Simulation summary

crystal, symmetry, case, method, result
monoclinic HfO₄Sn, P2/c, "wavelength: 193, thickness: 2000, diameter: 80, bias: 5, gap: HSE06, bands: semilocal", "a photodiode's simulation (drift-diffusion, with HSE06's gap and AMSET on r2SCAN's bands)", photodiode bandwidth 5.57 GHz; quantum efficiency at 193 nm 100 %; bandwidth-efficiency product 5.57 GHz; saturation current density 732.8 A/cm²
orthorhombic BCuS₂, Pca2₁, "wavelength: 355, thickness: 2000, diameter: 80, bias: 5, gap: HSE06, bands: semilocal", "a photodiode's simulation (drift-diffusion, with HSE06's gap and AMSET on r2SCAN's bands)", photodiode bandwidth 9.78 GHz; quantum efficiency at 355 nm 21 %; bandwidth-efficiency product 2.06 GHz; saturation current density 1125.9 A/cm²
cubic PbS₄Sr₃, Pm-3m, "wavelength: 580, thickness: 500, diameter: 5, bias: 0, gap: HSE06, bands: semilocal", "a photodiode's simulation (drift-diffusion, with HSE06's gap and AMSET on r2SCAN's bands)", photodiode bandwidth 14.24 GHz; quantum efficiency at 580 nm 100 %; bandwidth-efficiency product 14.23 GHz; saturation current density 5257.9 A/cm²
InP, -, "wavelength: 670, thickness: 2000, diameter: 20, bias: 3, gap: HSE06, bands: semilocal", "a photodiode's simulation (drift-diffusion, with HSE06's gap and AMSET on r2SCAN's bands)", photodiode bandwidth 38.59 GHz; quantum efficiency at 670 nm 100 %; bandwidth-efficiency product 38.58 GHz; saturation current density 3811.3 A/cm²
monoclinic HfO₂, -, "wavelength: 213, thickness: 1200, diameter: 40, bias: 3, gap: HSE06, bands: hse06", "a photodiode's simulation (drift-diffusion, with HSE06's gap and carriers and r2SCAN's spectrum)", photodiode bandwidth 4.85 GHz; quantum efficiency at 213 nm 88 %; bandwidth-efficiency product 4.28 GHz; saturation current density 2207.8 A/cm²
BaGe2PN5, P212121, "wavelength: 248, thickness: 2000, diameter: 50, bias: 3, gap: HSE06, bands: semilocal", "a photodiode's simulation (drift-diffusion, with HSE06's gap and AMSET on r2SCAN's bands)", photodiode bandwidth 5.19 GHz; quantum efficiency at 248 nm 100 %; bandwidth-efficiency product 5.19 GHz; saturation current density 497.2 A/cm²
orthorhombic InLaO₃, Pnma, "wavelength: 193, thickness: 2000, diameter: 80, bias: 5, gap: HSE06, bands: semilocal", "a photodiode's simulation (drift-diffusion, with HSE06's gap and AMSET on r2SCAN's bands)", photodiode bandwidth 3.33 GHz; quantum efficiency at 193 nm 100 %; bandwidth-efficiency product 3.33 GHz; saturation current density 573.4 A/cm²
CsZnInAs2, P42/mmc, -, "a photodiode's simulation (drift-diffusion, with HSE06's gap and carriers and r2SCAN's spectrum)", photodiode bandwidth 1.75 GHz; bandwidth-efficiency product 0.64 GHz; saturation current density 675.6 A/cm²; quantum efficiency at 850 nm 36 %
LaGa3O6, C2/c, "wavelength: 213, thickness: 1200, diameter: 40, bias: 3, gap: HSE06, bands: semilocal", "a photodiode's simulation (drift-diffusion, with HSE06's gap and AMSET on r2SCAN's bands)", photodiode bandwidth 11.91 GHz; quantum efficiency at 213 nm 100 %; bandwidth-efficiency product 11.91 GHz; saturation current density 1846.9 A/cm²
orthorhombic Ge₂O₅Sr, Pnma, -, "a photodiode's simulation (drift-diffusion, with HSE06's gap and AMSET on r2SCAN's bands)", photodiode bandwidth 2.71 GHz; bandwidth-efficiency product 2.71 GHz; saturation current density 187.6 A/cm²; quantum efficiency at 193 nm 100 %
ZrW2O8, C2/c, "wavelength: 193, thickness: 1200, diameter: 40, bias: 3, gap: HSE06, bands: semilocal", "a photodiode's simulation (drift-diffusion, with HSE06's gap and AMSET on r2SCAN's bands)", photodiode bandwidth 2.41 GHz; quantum efficiency at 193 nm 100 %; bandwidth-efficiency product 2.41 GHz; saturation current density 361.9 A/cm²
monoclinic As₄Ge₂MgZn, Pc, -, "a photodiode's simulation (drift-diffusion, with HSE06's gap and AMSET on r2SCAN's bands)", photodiode bandwidth 21.16 GHz; bandwidth-efficiency product 21.16 GHz; saturation current density 2044.3 A/cm²; quantum efficiency at 670 nm 100 %
orthorhombic Al₄As₂S₃, Pca2₁, "wavelength: 266, thickness: 1200, diameter: 40, bias: 3, gap: HSE06, bands: semilocal", "a photodiode's simulation (drift-diffusion, with HSE06's gap and AMSET on r2SCAN's bands)", photodiode bandwidth 11.68 GHz; quantum efficiency at 266 nm 100 %; bandwidth-efficiency product 11.68 GHz; saturation current density 891.8 A/cm²
tetragonal MgN₂Sn, P-4m2, "wavelength: 470, thickness: 500, diameter: 20, bias: 1.2, gap: HSE06, bands: semilocal", "a photodiode's simulation (drift-diffusion, with HSE06's gap and AMSET on r2SCAN's bands)", photodiode bandwidth 35.15 GHz; quantum efficiency at 470 nm 98 %; bandwidth-efficiency product 34.34 GHz; saturation current density 7953.4 A/cm²
monoclinic AlGaSe₃, Cm, "wavelength: 470, thickness: 400, diameter: 20, bias: 0.8, gap: HSE06, bands: semilocal", "a photodiode's simulation (drift-diffusion, with HSE06's gap and AMSET on r2SCAN's bands)", photodiode bandwidth 19.25 GHz; quantum efficiency at 470 nm 61 %; bandwidth-efficiency product 11.73 GHz; saturation current density 3977.3 A/cm²
monoclinic P₄PdPt, P2₁/c, "wavelength: 630, thickness: 600, diameter: 10, bias: 0.5, gap: HSE06, bands: semilocal", "a photodiode's simulation (drift-diffusion, with HSE06's gap and AMSET on r2SCAN's bands)", photodiode bandwidth 67.76 GHz; quantum efficiency at 630 nm 100 %; bandwidth-efficiency product 67.76 GHz; saturation current density 9737.9 A/cm²